Formula & Case & Method & Remark & Result \\
\hline
the reaction CH3C(CH)CHC(CH3)CH2O* + O* → CH3C(C)CHC(CH3)CH2O* + OH* on Ru(10-11) & - & rev-vdW-DF2 & not checked against measurements & ΔE$_r$ (each adsorbed species calculated separately) 0.09 eV \\
clean Mo(110) & reaction NMe3 → C3H8N* + H* (by C-H scission; NMe3 = trimethylamine), supercell area of 1.12 nm² & r2SCAN+rVV10 & not checked against measurements & adsorbed-product state energy with respect to the isolated reactants -2.16 eV \\
a-SiO$_2$ with a surface OH coverage of 4.1 per nm² & reaction C2H2N3* + H* → triazole at a full inhibitor layer of 1,2,4-triazole (bound by triazole + OH* → C2H2N3* + H2O; 3.4 per nm²), supercell area of 1.45 nm² & optB88-vdW//r2SCAN+rVV10 & r2SCAN+rVV10 missed its lab check on layers' densities and losses; one patch of a glass that a learned potential made; the slab has a lower form & ΔE$_{rxn}$ to the separated products 2.08 eV \\